Computed values

| Formula | Functional | Al-F distance in the transition state (breaking bond) [Å] | Magnitude of the transition state's imaginary frequency (rigid slab) [cm-1] | Net Bader charge on the adsorbate in the transition state [e] | Zero-point correction to the forward barrier [eV] |
|---|---|---|---|---|---|
| cleavage of Al(C2H5)F2* into Al(C2H5)F* + F* on a D0₂₃ ZrAl3(110) slab terminated by Al | rev-vdW-DF2 | 3.24 | 83 | -1.44 | -0.02 |